First-principles data

When a suspended (0001)-oriented film, 1.19 nm in thickness, of Co (space group P6_3/mmc, no. 194) (6 atomic layers, with 9.6 O atoms/nm² adsorbed in an ordered layer on the top face, 300 K, current along [11-20]) is calculated with r2SCAN on rescaled PBEsol geometries (remark: not checked against measurements; for the clean film: a lower magnetic state may have been missed), the ballistic conductance ratio G/G_clean (same crystallographic direction) is 0.733.